Q: What does AM05 give for BaSrTi2O6 in No. 225?
A: The lattice constant a is 7.876 Å.